Calculated properties

DFT-PBEsol run on MgVCo4Ga2 (P4/mmm), keeping the MgVRh4Ga2 lattice finished: magnetic moment = 0.16 μB/atom